## rhombohedral Bi8AuNi3 (R-3), (0001) surface plane, 3.7 Å film
r2SCAN results
surface energy: 0.41 J/m²